Calculated properties

According to HSE, substitutional Ga on the Si site (GaSi) in copper zinc silicon sulfide (space group Pmn2₁) (substituted fraction x = 1/4) has an energy of substitution of 0.82 eV.
At the r²SCAN+rVV10 level, Ru substituting for Al in β-Al2TiO5 (space group Cmcm) (1 in 12) shows an energy of substitution of 6.94 eV.
According to BEEF-vdW, substitutional Ga on the In site (GaIn) in LaCuIn (space group P31m) (substituted fraction x = 1/9) has an energy of substitution of -0.04 eV.
According to MACE-MPA-0 (machine-learned potential), substitutional Te on the S site (TeS) (site 1 of 2) in Cd₅S₃Se₂ (space group Cm) (substituted fraction x = 1/9) has an energy of substitution of 0.49 eV.